Computed values

Task: estimate the HSE06 hybrid DFT result for a substitutional gallium impurity at the silicon site next to a substitutional carbon impurity at the oxygen site in quartz (silica) in P3221, #154 (charge -1, spin 1, about C1 symmetry, nucleus: O with 1 Si at 1.57 Å and 1 Ga at 1.82 Å, 2.97 Å from the atom with the most spin).
Answer: isotropic hyperfine interaction with the oxygen-17 nucleus -11.2 MHz, ¹⁷O dipolar hyperfine coupling T (A∥ = a_iso + 2T) -1.56 MHz, ¹⁷O NQCC -4.38 MHz, quadrupolar asymmetry parameter η_Q 0.46, spin density integrated over the atom's Voronoi cell 0.022 electrons and PAW-sphere s spin population of the atom 0.003 electrons

Task: estimate the PBEsol on HSE06 geometries result for a substitutional copper impurity at the hafnium site in m-hafnium oxide (charge -1, spin 1, about C1 symmetry, nucleus: O with 1 Cu at 2.12 Å and 3 Hf at 2.13 to 2.23 Å, 2.12 Å from the atom with the most spin) (remark: the ground state is unsure).
Answer: isotropic hyperfine interaction with the oxygen-17 nucleus -20.1 MHz, ¹⁷O dipolar hyperfine coupling T (A∥ = a_iso + 2T) -9.18 MHz, ¹⁷O NQCC -2.97 MHz and spin density integrated over the atom's Voronoi cell 0.113 electrons